Simulation summary

Task: estimate the PET-OMAD-S (machine-learned potential) result for Hf substituting for In (10-fold site) in tetragonal InTe (space group I4/mcm) (1 in 16) (remark: doubtful: the cell's symmetry or starting geometry may have kept it from a lower structure).
Answer: substitutional energy 0.31 eV